PBEsol+SOC predicts that a (010)-oriented surface of La2AlSi in Amm2 (t_film = 6.7 Å) has a density of electronic states g(E) within roughly 0.2 eV on either side of the Fermi level of 1.253 states/eV per atom.
optPBE-vdW gives a (11-20)-oriented surface of TaVB4 in P6/mmm (t_film = 9.1 Å) a density of electronic states g(E) within roughly 0.2 eV on either side of the Fermi level of 0.389 states/eV per atom.